Relaxed structures from a DFT study of an ordered monolayer of the thiol C18H38S (R-SH → RS* + ½ H2, R = octadecyl) on bare Al(111)

They can include metastable forms, forms that only their symmetry keeps from distorting, and reference structures, such as a clean host or a free molecule. Many lattices were held, and may come from another functional. Learned potentials proposed many of the starting structures, and made any amorphous part.

A slab (12 Al, 18 C, 37 H and 1 S atoms), relaxed in rev-vdW-DF2 with the first 6 atoms held:
68
Lattice="-4.2304 -2.4424 0 0 -4.8848 0 0 0 48" pbc="T T F"
Al -2.82 -3.257 1
Al 0 -3.257 1
Al -1.41 -0.814 1
Al -1.41 -4.071 3.303
Al -2.82 -1.628 3.303
Al 0 -1.628 3.303
Al -2.842 -4.856 5.658
Al -1.402 -2.471 5.656
Al -4.183 -7.299 5.934
Al -1.62 -0.939 7.897
Al -3.003 -3.409 8.34
Al -0.23 -3.358 8.34
S -3.582 -2.076 10.315
H -0.917 -1.43 10.724
C -0.602 -0.551 11.31
H -1.485 -4.783 11.424
H -3.315 -3.967 12.5
C -0.037 -0.986 12.658
H -1.213 -2.79 12.773
H -4.029 -2.541 13.274
C -1.012 -1.901 13.401
H -1.987 -1.385 13.511
H -3.763 -5.293 14.664
H -1.664 -4.176 14.842
C -0.513 -2.348 14.774
H -0.328 -1.461 15.41
C -1.485 -3.289 15.482
H -2.468 -2.789 15.584
H -0.019 -4.242 16.757
H -2.158 -5.576 16.921
C -1.004 -3.746 16.858
H -0.828 -2.861 17.499
C -1.975 -4.692 17.562
H -2.958 -4.192 17.669
H -0.504 -0.765 18.829
C -1.488 -5.151 18.936
H -2.639 -2.096 19.007
C -2.457 -6.093 19.644
H -1.305 -4.264 19.574
H -3.441 -5.593 19.747
H -0.99 -2.159 20.919
C -1.974 -1.66 21.02
H -3.123 -3.49 21.083
H -1.795 -5.658 21.658
C -2.946 -2.604 21.724
H -3.93 -6.991 21.824
H -1.483 -3.561 23
C -2.466 -3.061 23.1
H -3.618 -4.89 23.161
H -2.288 -2.176 23.741
C -3.443 -4.003 23.8
H -0.196 -1.06 23.893
H -1.988 -4.954 25.091
H -4.125 -6.285 25.238
C -2.973 -4.456 25.182
H -2.802 -3.568 25.82
C -3.953 -5.397 25.877
H -0.707 -2.454 25.964
H -2.51 -1.466 27.18
C -3.494 -5.849 27.263
H -0.414 -0.35 27.314
H -3.328 -4.963 27.904
C -0.252 -4.346 27.951
H -1.235 -3.844 28.023
H -3.058 -2.865 29.298
C -4.029 -2.341 29.343
H -0.526 -0.58 29.812
H -3.903 -6.356 30.009

A slab (12 Al, 18 C, 37 H and 1 S atoms), relaxed in rev-vdW-DF2 with the first 6 atoms held:
68
Lattice="-4.2304 -2.4424 0 0 -4.8848 0 0 0 48" pbc="T T F"
Al -2.82 -3.257 1
Al 0 -3.257 1
Al -1.41 -0.814 1
Al -1.41 -4.071 3.303
Al -2.82 -1.628 3.303
Al 0 -1.628 3.303
Al -2.794 -4.874 5.654
Al -1.449 -2.431 5.653
Al -0.005 -0.05 5.922
Al -0.008 -3.02 7.893
Al -1.447 -5.457 8.324
Al -2.787 -3.032 8.328
S -0.007 -0.734 10.302
H -3.447 -5.807 10.672
C -4.06 -6.503 11.269
H -0.831 -3.61 11.374
H -2.46 -2.43 12.468
C -3.403 -6.757 12.62
H -2.425 -4.836 12.724
H -4.053 -2.516 13.242
C -3.098 -5.45 13.352
H -4.029 -4.86 13.46
H -1.545 -1.386 14.615
C -2.465 -5.664 14.725
H -1.445 -3.76 14.802
H -3.146 -6.265 15.358
C -2.125 -4.359 15.44
H -3.045 -3.752 15.548
H -0.57 -5.173 16.705
C -1.486 -4.559 16.812
H -0.453 -2.661 16.876
H -2.169 -5.151 17.452
C -1.137 -3.252 17.516
H -2.052 -2.637 17.621
H -3.813 -6.507 18.783
C -0.499 -3.452 18.889
H -3.7 -3.993 18.96
H -1.182 -4.045 19.528
C -0.153 -2.145 19.597
H -1.07 -1.533 19.704
H -2.829 -5.401 20.864
C -3.747 -4.79 20.97
H -2.723 -2.887 21.046
H -0.199 -2.944 21.607
C -3.404 -3.484 21.682
H -0.093 -0.433 21.79
H -1.851 -4.301 22.947
C -2.767 -3.687 23.055
H -1.731 -1.79 23.129
H -3.45 -4.281 23.693
C -2.418 -2.382 23.764
H -3.333 -6.651 23.867
H -0.87 -3.197 25.038
C -1.788 -2.586 25.141
H -0.76 -0.686 25.227
H -2.475 -3.183 25.772
H -2.371 -5.555 25.948
C -1.451 -1.28 25.856
H -4.145 -4.529 27.152
C -0.837 -1.479 27.241
H -4.038 -6.909 27.335
H -1.529 -2.072 27.868
C -0.511 -5.054 27.954
H -1.43 -4.443 28.024
H -3.226 -3.41 29.308
C -4.156 -2.818 29.35
H -3.921 -6.743 29.839
H -0.633 -0.919 29.998

A slab (12 Al, 18 C, 37 H and 1 S atoms), relaxed in rev-vdW-DF2 with the first 6 atoms held:
68
Lattice="-4.2304 -2.4424 0 0 -4.8848 0 0 0 48" pbc="T T F"
Al -2.82 -3.257 1
Al 0 -3.257 1
Al -1.41 -0.814 1
Al -1.41 -4.071 3.303
Al -2.82 -1.628 3.303
Al 0 -1.628 3.303
Al -2.799 -4.917 5.676
Al -1.368 -2.439 5.678
Al -0.017 -4.871 5.834
Al -2.728 -3.301 7.916
Al -4.105 -5.718 8.246
Al -1.315 -0.895 8.246
S -0.87 -4.341 10.188
H -3.035 -2.89 11.053
C -3.912 -2.41 11.517
H -2.933 -5.387 11.702
H -0.213 -0.719 12.125
C -3.528 -6.069 12.337
H -0.216 -3.071 12.606
H -1.851 -2.094 13.378
C -2.758 -6.393 13.619
H -1.717 -4.502 13.734
H -3.374 -2.157 14.271
C -2.373 -5.122 14.375
H -3.286 -4.516 14.537
H -0.775 -1.077 15.578
C -1.693 -5.359 15.722
H -0.667 -3.457 15.801
H -2.355 -5.969 16.367
C -1.341 -4.059 16.441
H -2.259 -3.451 16.56
H -4.002 -2.425 17.696
C -0.693 -4.264 17.81
H -3.908 -4.798 17.886
H -1.367 -4.866 18.449
C -0.356 -2.956 18.523
H -1.278 -2.352 18.63
H -3.028 -6.203 19.791
C -3.95 -5.598 19.897
H -2.936 -3.689 19.977
H -0.399 -3.757 20.532
C -3.615 -4.291 20.611
H -0.307 -1.245 20.72
H -2.059 -5.107 21.874
C -2.978 -4.497 21.985
H -1.954 -2.593 22.068
H -3.659 -5.096 22.62
C -2.633 -3.194 22.703
H -3.552 -2.586 22.818
H -1.074 -4.019 23.956
C -1.992 -3.41 24.073
H -0.965 -1.508 24.172
H -2.672 -4.014 24.704
C -1.647 -2.113 24.8
H -2.565 -1.504 24.916
H -0.094 -2.948 26.052
C -1.012 -2.34 26.171
H -4.215 -2.88 26.295
H -1.695 -2.95 26.793
C -0.669 -1.051 26.913
H -1.587 -5.328 27.034
H -3.34 -4.321 28.157
C -0.038 -1.291 28.285
H -3.27 -6.689 28.468
H -0.713 -1.923 28.889
C -3.958 -2.445 29.041
H -0.645 -4.304 29.223
H -3.492 -2.65 30.018

A slab (28 Al, 36 C, 74 H and 2 S atoms), relaxed in rev-vdW-DF2 with the first 14 atoms held:
140
Lattice="-9.8709 -2.4424 0 0 -4.8848 0 0 0 48" pbc="T T F"
Al -7.051 -5.699 1
Al -4.23 -5.699 1
Al -8.461 -3.257 1
Al -5.641 -3.257 1
Al -2.82 -3.257 1
Al 0 -3.257 1
Al -1.41 -0.814 1
Al -8.461 -6.513 3.303
Al -7.051 -4.071 3.303
Al -4.23 -4.071 3.303
Al -1.41 -4.071 3.303
Al -5.641 -1.628 3.303
Al -2.82 -1.628 3.303
Al 0 -1.628 3.303
Al -8.473 -4.853 5.622
Al -5.629 -4.863 5.599
Al -4.258 -2.416 5.586
Al -1.406 -2.408 5.608
Al -2.817 -4.91 5.738
Al -0.015 -4.879 5.655
Al -7.071 -2.466 5.73
Al -7.039 -5.623 7.843
Al -2.834 -3.136 7.829
Al -0.004 -3.164 8.028
Al -5.617 -3.144 8.147
Al -4.237 -5.594 8.198
Al -8.503 -3.144 8.216
Al -1.394 -0.746 8.246
S -7.032 -3.519 10.107
S -2.813 -5.216 10.192
H -3.42 -2.576 10.931
H -7.798 -6.362 11.179
H -0.992 -2.641 11.247
H -6.023 -1.628 11.237
C -6.97 -2.175 11.386
C -2.935 -1.71 11.413
C -1.588 -2.103 12.01
H -3.61 -1.324 12.198
H -1.015 -1.195 12.279
H -5.827 -4.518 12.418
C -7.068 -2.782 12.782
H -8.017 -3.347 12.861
H -2.418 -3.844 12.991
H -9.845 -6.608 13.142
H -4.951 -3.135 13.08
C -5.901 -3.697 13.157
C -1.779 -2.977 13.252
H -7.139 -1.955 13.515
C -0.472 -3.486 13.861
H -9.646 -5.079 14.011
H -2.337 -2.4 14.016
H -4.856 -6.061 14.234
H -7.002 -4.822 14.64
C -6.039 -4.279 14.563
H -3.933 -4.686 14.851
C -4.899 -5.219 14.952
H -1.471 -4.98 15.066
H -8.974 -3.22 15.092
C -0.692 -4.202 15.195
H -6.103 -3.455 15.3
H -8.479 -6.562 15.792
C -9.307 -2.413 15.771
H -1.104 -3.48 15.928
H -3.871 -2.688 16.062
C -5.029 -5.769 16.371
H -6.001 -6.292 16.475
H -2.927 -1.314 16.648
C -3.899 -1.834 16.766
H -8.163 -4.665 16.974
H -5.068 -4.926 17.088
C -9.506 -2.987 17.175
H -0.542 -1.183 17.185
H -7.39 -3.202 17.587
C -8.314 -3.81 17.661
H -9.709 -7.047 17.886
H -2.855 -4.16 17.907
C -4.02 -2.356 18.196
H -4.991 -2.878 18.316
H -1.916 -2.776 18.474
C -2.886 -3.298 18.601
H -7.256 -6.108 18.832
H -4.054 -1.5 18.898
C -8.461 -4.33 19.09
H -9.417 -4.883 19.184
H -6.349 -4.7 19.392
C -7.309 -5.24 19.518
H -8.539 -3.474 19.789
H -1.834 -0.722 19.761
C -3.001 -3.802 20.039
H -3.97 -4.324 20.168
H -0.895 -4.217 20.312
C -1.864 -4.738 20.448
H -3.033 -2.938 20.73
H -6.251 -2.655 20.69
C -7.421 -5.737 20.958
H -8.388 -6.263 21.091
H -5.312 -6.144 21.229
C -6.28 -1.782 21.371
H -7.457 -4.869 21.646
H -0.811 -2.156 21.616
C -1.97 -5.232 21.891
H -2.939 -0.867 22.031
H -9.732 -3.207 22.142
C -0.83 -1.282 22.296
H -1.995 -4.362 22.576
H -5.22 -4.073 22.563
C -6.385 -2.264 22.817
H -7.355 -2.782 22.959
H -4.279 -2.677 23.096
C -5.248 -3.195 23.238
H -6.413 -6.273 23.493
H -9.638 -6.018 23.464
C -0.917 -1.764 23.744
H -1.884 -2.282 23.901
H -8.677 -4.622 23.957
C -9.641 -5.138 24.136
H -4.187 -5.477 24.433
H -0.932 -0.889 24.423
C -5.357 -3.671 24.687
H -6.326 -4.19 24.83
H -3.25 -4.08 24.967
C -4.219 -4.6 25.109
H -8.554 -2.538 25.288
H -5.386 -2.794 25.362
C -9.693 -5.61 25.589
H -7.58 -6.026 25.747
H -0.785 -3.684 25.776
C -8.537 -6.541 25.956
H -9.686 -4.732 26.264
H -3.096 -1.986 26.318
C -4.324 -5.08 26.557
H -5.282 -5.617 26.694
H -2.2 -0.565 26.893
C -3.162 -1.099 26.97
H -4.369 -4.202 27.228
C -8.562 -6.997 27.414
H -7.724 -2.791 27.64
H -9.498 -2.645 27.649
H -3.266 -1.451 28.008
H -8.491 -6.136 28.099

A slab (28 Al, 36 C, 74 H and 2 S atoms), relaxed in rev-vdW-DF2 with the first 14 atoms held:
140
Lattice="-9.8709 -2.4424 0 0 -4.8848 0 0 0 48" pbc="T T F"
Al -7.051 -5.699 1
Al -4.23 -5.699 1
Al -8.461 -3.257 1
Al -5.641 -3.257 1
Al -2.82 -3.257 1
Al 0 -3.257 1
Al -1.41 -0.814 1
Al -8.461 -6.513 3.303
Al -7.051 -4.071 3.303
Al -4.23 -4.071 3.303
Al -1.41 -4.071 3.303
Al -5.641 -1.628 3.303
Al -2.82 -1.628 3.303
Al 0 -1.628 3.303
Al -1.404 -2.461 5.535
Al -9.823 -7.296 5.605
Al -5.646 -4.885 5.625
Al -2.844 -4.899 5.578
Al -7.06 -2.479 5.632
Al -4.259 -2.45 5.76
Al -8.513 -4.855 5.861
Al -1.294 -0.865 7.791
Al -2.635 -3.371 7.903
Al -6.951 -5.801 7.967
Al -4.124 -5.764 8.109
Al -5.579 -3.389 8.182
Al -9.755 -5.78 8.334
Al -8.366 -3.301 8.37
S -4.161 -2.509 10
S -9.026 -4.561 10.382
H -1.259 -0.875 10.373
C -0.66 -1.375 11.16
H -5.719 -5.173 11.279
H -1.262 -2.223 11.531
H -6.79 -6.548 11.594
C -4.673 -2.129 11.74
H -9.613 -6.877 11.867
C -5.848 -6.067 11.919
H -2.248 -4.261 12.205
H -4.867 -3.104 12.22
H -3.765 -1.701 12.196
C -0.329 -0.393 12.28
C -1.599 -4.75 12.961
H -9.557 -3.328 13.032
H -7.069 -3.846 13.09
C -5.916 -5.658 13.393
H -2.182 -0.723 13.353
H -8.032 -5.237 13.597
H -4.958 -5.168 13.663
H -0.76 -2.904 13.736
C -7.064 -4.725 13.764
H -5.972 -1.683 14.023
C -1.319 -3.782 14.115
H -3.265 -2.825 14.11
H -0.648 -4.272 14.845
C -2.585 -3.309 14.836
H -8.117 -2.457 14.99
C -6.953 -4.266 15.218
H -3.136 -4.19 15.221
H -5.978 -3.757 15.361
H -9.049 -3.85 15.559
H -1.736 -1.474 15.615
C -8.074 -3.334 15.666
H -6.927 -5.154 15.881
H -4.231 -1.335 15.941
C -2.312 -2.343 15.991
H -1.66 -2.836 16.737
C -3.583 -1.842 16.683
H -9.072 -5.929 16.881
H -4.167 -2.71 17.05
C -7.909 -2.854 17.107
H -6.932 -2.34 17.212
H -2.713 -4.913 17.486
H -0.13 -4.876 17.462
C -9.025 -6.802 17.563
H -5.213 -4.747 17.799
H -7.864 -3.731 17.783
C -3.305 -0.891 17.85
C -4.57 -5.261 18.541
H -2.665 -1.402 18.594
H -0.157 -2.063 18.763
H -5.163 -6.123 18.906
C -8.86 -6.312 19
H -7.884 -5.794 19.101
H -3.689 -3.452 19.341
H -1.084 -3.453 19.344
C -0.11 -2.933 19.448
C -4.281 -4.314 19.708
H -6.186 -3.283 19.671
H -8.812 -2.299 19.682
H -3.637 -4.83 20.446
C -5.541 -3.801 20.408
H -1.118 -0.631 20.65
H -6.132 -4.663 20.775
C -9.822 -4.882 20.884
H -8.847 -4.364 20.989
H -4.657 -1.993 21.209
H -2.047 -2.023 21.225
C -1.073 -1.504 21.332
H -7.154 -1.833 21.547
H -9.776 -5.753 21.567
C -5.246 -2.857 21.576
H -4.598 -3.374 22.31
C -6.505 -2.35 22.281
H -2.084 -4.094 22.55
H -7.093 -3.216 22.646
C -0.914 -1.017 22.771
H -9.81 -2.942 22.876
H -3.008 -5.488 23.125
H -5.634 -5.423 23.089
C -2.034 -4.969 23.228
H -8.13 -5.283 23.42
H -0.866 -1.892 23.449
C -6.216 -6.294 23.452
C -7.482 -5.8 24.155
H -5.565 -1.924 24.185
H -8.065 -6.673 24.509
H -3.055 -2.686 24.457
C -1.869 -4.484 24.669
H -0.899 -3.958 24.77
H -3.967 -4.09 25.024
H -6.633 -3.987 24.981
C -2.998 -3.563 25.131
C -7.21 -4.865 25.334
H -9.125 -3.863 25.295
H -1.81 -0.474 25.346
C -8.484 -4.385 26.031
H -6.56 -5.378 26.069
H -9.064 -5.264 26.369
H -4.081 -1.296 26.383
C -2.843 -3.082 26.574
H -1.884 -2.54 26.675
H -7.646 -2.569 26.905
H -4.957 -2.727 26.973
C -3.997 -2.187 27.027
H -2.768 -3.96 27.243
C -8.21 -3.464 27.219
H -9.144 -3.122 27.692
H -7.612 -3.979 27.989
H -3.864 -1.841 28.064

A slab (28 Al, 36 C, 74 H and 2 S atoms), relaxed in rev-vdW-DF2 with the first 14 atoms held:
140
Lattice="-9.8709 -2.4424 0 0 -4.8848 0 0 0 48" pbc="T T F"
Al -7.051 -5.699 1
Al -4.23 -5.699 1
Al -8.461 -3.257 1
Al -5.641 -3.257 1
Al -2.82 -3.257 1
Al 0 -3.257 1
Al -1.41 -0.814 1
Al -8.461 -6.513 3.303
Al -7.051 -4.071 3.303
Al -4.23 -4.071 3.303
Al -1.41 -4.071 3.303
Al -5.641 -1.628 3.303
Al -2.82 -1.628 3.303
Al 0 -1.628 3.303
Al -8.437 -4.903 5.63
Al -5.665 -4.898 5.601
Al -2.791 -4.893 5.607
Al -4.197 -2.472 5.599
Al -7.043 -2.412 5.635
Al 0.001 -0.035 5.626
Al -1.426 -2.444 5.754
Al -4.27 -5.703 7.848
Al -9.807 -5.805 7.937
Al -5.631 -3.28 7.907
Al -8.434 -3.332 7.978
Al -2.769 -3.34 8.166
Al -1.369 -0.845 8.202
Al -7.041 -5.767 8.43
S -2.394 -1.894 10.115
H -5.538 -4.014 10.471
S -7.19 -5.784 10.707
H -0.286 -2.845 10.932
H -4.824 -5.494 11.168
C -5.702 -4.825 11.209
H -0.051 -0.415 11.311
C -1.116 -2.29 11.402
H -1.619 -2.949 12.128
C -0.634 -0.998 12.052
H -4.188 -2.859 12.238
H -1.511 -0.377 12.319
C -5.846 -4.2 12.589
H -6.646 -3.437 12.558
H -8.781 -4.301 13.037
C -4.532 -3.555 13.029
H -3.75 -4.338 13.111
H -8.576 -6.694 13.205
H -6.154 -4.967 13.324
C -9.654 -3.679 13.302
C -9.191 -2.368 13.937
H -0.37 -1.819 14.039
H -2.886 -1.585 14.008
H -0.205 -4.174 14.137
H -5.385 -1.988 14.243
C -4.641 -2.8 14.35
C -3.312 -2.212 14.816
H -7.528 -3.197 15.048
H -2.584 -3.032 14.984
H -7.298 -5.582 15.117
H -5.039 -3.474 15.134
C -8.405 -2.551 15.235
C -7.94 -6.114 15.845
H -1.63 -5.119 15.776
H -4.144 -5.425 15.895
H -8.816 -5.455 16.001
H -9.028 -3.094 15.971
C -3.441 -1.374 16.085
C -2.116 -0.811 16.587
H -1.425 -1.644 16.824
H -3.907 -1.982 16.885
H -6.013 -4.46 17.021
H -6.323 -2.066 17.012
C -7.184 -6.273 17.163
H -0.453 -3.682 17.548
H -2.962 -3.964 17.557
C -6.69 -4.952 17.748
C -2.283 -4.802 17.812
H -7.837 -6.775 17.903
H -7.545 -4.261 17.871
C -0.972 -4.24 18.352
H -2.796 -5.369 18.615
H -0.297 -0.19 18.627
H -5.117 -5.806 18.959
H -4.765 -3.314 18.958
C -5.967 -5.11 19.084
H -9.214 -4.637 19.315
H -1.844 -2.491 19.271
C -1.171 -3.323 19.556
C -5.459 -3.796 19.675
H -6.648 -5.594 19.812
H -6.305 -3.094 19.792
C -9.742 -5.193 20.114
H -9.067 -6.023 20.401
H -1.7 -3.878 20.356
H -3.904 -4.674 20.893
H -3.569 -2.167 20.938
C -4.755 -3.977 21.018
H -0.775 -1.012 21.03
H -8.151 -3.116 21.064
C -0.087 -1.833 21.314
C -4.253 -2.677 21.643
H -5.447 -4.474 21.727
H -5.104 -1.988 21.792
C -8.664 -3.683 21.865
H -7.973 -4.504 22.14
H -0.604 -2.396 22.116
H -9.571 -6.84 22.803
H -7.081 -6.483 22.809
H -2.669 -3.573 22.809
C -3.537 -2.904 22.973
H -2.423 -1.045 22.981
C -8.875 -2.774 23.074
C -7.575 -2.181 23.612
H -4.21 -3.456 23.658
C -3.066 -1.628 23.667
H -9.379 -3.346 23.878
H -6.874 -3.002 23.862
H -3.938 -0.985 23.885
H -8.453 -5.343 24.588
H -5.954 -5.03 24.575
H -1.392 -2.498 24.719
C -7.765 -6.175 24.838
C -2.303 -1.915 24.96
H -1.359 -4.854 25.098
C -6.452 -5.607 25.378
H -8.269 -6.753 25.637
H -2.916 -2.575 25.605
H -5.769 -1.56 25.617
C -1.908 -0.671 25.754
H -2.822 -5.019 26.075
H -7.291 -3.864 26.389
C -6.635 -4.723 26.61
H -0.129 -1.515 26.639
H -5.673 -4.326 26.972
C -1.05 -1.002 26.977
H -0.123 -3.926 27.218
H -7.098 -5.288 27.437
H -1.588 -1.734 27.607
C -0.678 -4.666 27.815
H -1.58 -4.165 28.205
H -0.05 -0.058 28.677

A slab (16 Al, 18 C, 37 H and 1 S atoms), relaxed in rev-vdW-DF2 with the first 8 atoms held:
72
Lattice="2.8203 4.8848 0 -2.8203 4.8848 0 0 0 48" pbc="T T F"
Al 0 1.628 1
Al -1.41 4.071 1
Al 1.41 4.071 1
Al 0 6.513 1
Al 0 3.257 3.303
Al -1.41 5.699 3.303
Al 1.41 5.699 3.303
Al 0 8.141 3.303
Al -2.786 4.872 5.652
Al 0.01 4.874 5.65
Al -1.385 7.297 5.652
Al 1.391 7.334 5.77
Al 1.377 4.079 7.938
Al 0.073 1.575 7.965
Al -1.374 4.057 8.285
Al 0.024 6.474 8.284
S 0.474 7.838 10.251
H -0.158 1.994 10.735
H 1.077 5.003 11.133
C -1.074 2.16 11.335
C 1.239 5.743 11.942
H -0.835 2.904 12.116
H 0.254 5.912 12.417
H -2.437 5.017 12.486
H 1.607 3.112 12.779
C 2.219 5.174 12.971
C 1.74 3.858 13.586
H -0.437 1.035 13.774
H 0.739 4.01 14.038
H 0.874 8.038 14.198
H -0.738 6.115 14.468
C -0.129 8.187 14.647
C -0.606 6.872 15.265
H 0.009 8.94 15.448
H 1.209 2.136 15.708
H 1.348 6.182 15.894
H -0.246 4.246 16.143
C 0.34 6.322 16.333
C -0.131 5.002 16.945
H 0.464 7.075 17.136
H -1.143 5.14 17.376
H 1.822 4.329 17.593
H 0.239 2.379 17.822
C 0.808 4.459 18.022
C 0.342 3.134 18.626
H 0.916 5.212 18.827
H -0.674 3.263 19.051
H -0.526 7.356 19.287
H -2.094 5.395 19.512
C 1.277 2.596 19.71
C -2.003 6.153 20.314
H 1.376 3.35 20.515
H -0.203 1.39 20.731
H -0.048 5.519 20.992
H -1.58 3.533 21.213
C -1.07 5.63 21.406
C -1.515 4.298 22.011
H -0.987 6.389 22.209
H -2.543 4.404 22.411
H 0.442 3.707 22.722
H 1.745 6.581 22.917
C -0.589 3.797 23.121
C -1.016 2.457 23.72
H -0.536 4.557 23.925
H 0.778 7.432 24.127
H 0.945 1.868 24.415
H 2.267 4.717 24.63
C -0.08 1.955 24.822
C 2.304 5.497 25.408
H -0.025 2.714 25.624
H 1.296 5.568 25.852
H -2.648 5.154 26.196

A slab (16 Al, 18 C, 37 H and 1 S atoms), relaxed in rev-vdW-DF2 with the first 8 atoms held:
72
Lattice="-5.6405 0 0 0 -4.8848 0 0 0 48" pbc="T T F"
Al -2.82 -3.257 1
Al 0 -3.257 1
Al -4.23 -0.814 1
Al -1.41 -0.814 1
Al -4.23 -4.071 3.303
Al -1.41 -4.071 3.303
Al -2.82 -1.628 3.303
Al 0 -1.628 3.303
Al -1.384 -2.461 5.627
Al -2.82 -0.016 5.643
Al -5.59 -4.88 5.652
Al -4.253 -2.424 5.803
Al -2.724 -3.314 7.943
Al -1.382 -0.837 7.898
Al -5.554 -3.312 8.205
Al -4.171 -0.84 8.216
S -5.088 -1.93 10.193
H -3.097 -3.233 10.74
H -2.419 -0.85 11.038
C -3.739 -2.533 11.307
C -2.932 -1.372 11.871
H -4.24 -3.105 12.108
H -3.617 -0.636 12.329
H -1.23 -2.577 12.439
H -0.542 -0.173 12.582
C -1.895 -1.823 12.9
C -1.057 -0.662 13.434
H -2.406 -2.33 13.742
H -1.726 -4.781 13.87
H -4.988 -1.844 14.041
H -4.324 -4.297 14.207
C -0.027 -1.088 14.48
C -4.844 -4.813 15.039
H -0.546 -1.601 15.315
H -5.525 -4.06 15.481
H -3.138 -1.118 15.639
H -2.461 -3.581 15.818
C -3.816 -0.363 16.083
C -2.988 -4.094 16.647
H -4.337 -0.879 16.914
H -3.664 -3.337 17.089
H -1.293 -0.412 17.25
H -0.602 -2.877 17.429
C -1.965 -4.537 17.693
C -1.129 -3.389 18.259
H -2.491 -0.165 18.524
H -1.8 -2.628 18.702
H -5.081 -4.602 18.859
H -4.369 -2.189 19.04
C -0.108 -3.838 19.303
C -4.904 -2.696 19.869
H -0.636 -4.347 20.134
H -5.57 -1.93 20.31
H -3.226 -3.922 20.474
H -2.486 -1.526 20.681
C -3.891 -3.156 20.918
C -3.042 -2.026 21.5
H -4.43 -3.667 21.741
H -3.703 -1.251 21.931
H -1.407 -3.293 22.128
H -0.619 -0.899 22.326
C -2.053 -2.506 22.563
C -1.173 -1.399 23.146
H -2.611 -2.995 23.385
H -1.811 -0.618 23.601
H -5.183 -2.693 23.724
H -4.358 -0.302 23.991
C -0.177 -1.914 24.186
C -4.935 -0.816 24.779
H -0.733 -2.42 24.997
H -5.541 -0.053 25.294
H -4.215 -1.223 25.507

A slab (16 Al, 18 C, 37 H and 1 S atoms), relaxed in rev-vdW-DF2 with the first 8 atoms held:
72
Lattice="2.8203 4.8848 0 -2.8203 4.8848 0 0 0 48" pbc="T T F"
Al 0 1.628 1
Al -1.41 4.071 1
Al 1.41 4.071 1
Al 0 6.513 1
Al 0 3.257 3.303
Al -1.41 5.699 3.303
Al 1.41 5.699 3.303
Al 0 8.141 3.303
Al -0.007 4.922 5.645
Al 0.01 0.039 5.653
Al 1.413 2.457 5.655
Al 1.412 7.31 5.77
Al 1.409 4.054 7.942
Al -1.391 4.179 7.958
Al 0.026 1.66 8.273
Al 0.007 6.592 8.296
S 1.452 6.297 10.266
H -1.073 3.805 10.638
H 1.111 2.652 11.19
C -1.027 2.919 11.3
C 0.338 2.793 11.972
H 0.975 7.882 12.036
H 0.068 0.717 12.512
H 0.574 3.757 12.463
H -0.319 6.053 12.758
C 0.408 1.655 12.991
C -1.018 6.316 13.576
H -0.31 1.858 13.81
H -0.641 7.261 14.017
H -1.376 4.275 14.199
H 1.099 4.694 14.454
C -0.997 5.219 14.642
C 0.382 4.97 15.253
H -1.711 5.48 15.447
H 0.765 5.915 15.688
H -0.02 2.943 15.898
H -0.359 8.202 16.127
C 0.38 3.883 16.329
C 1.76 3.616 16.931
H -0.324 4.168 17.135
H 2.164 4.559 17.35
H -1.482 6.486 17.605
H 1.006 6.84 17.813
C -1.069 7.428 18.021
C 0.311 7.153 18.617
H 1.056 2.846 18.828
H 0.727 8.097 19.024
H -0.126 5.15 19.315
H 2.368 5.485 19.504
C 0.299 6.092 19.718
C 1.68 5.811 20.31
H -0.388 6.411 20.526
H -0.714 1.869 20.706
H 1.231 3.817 21.025
H -1.917 4.125 21.208
C 1.663 4.759 21.419
C 0.223 9.355 22.011
H 0.98 5.09 22.225
H -2.159 5.415 22.392
H -0.26 7.382 22.753
H -0.574 2.777 22.904
C 0.196 8.318 23.134
C -1.245 3.121 23.715
H -0.472 8.671 23.944
H -0.792 4.053 24.107
H 1.085 6.027 24.432
H 0.785 1.388 24.605
C 1.544 6.955 24.825
C 0.108 1.758 25.392
H 0.877 7.302 25.636
H 0.57 2.659 25.826
H 0.062 0.991 26.181
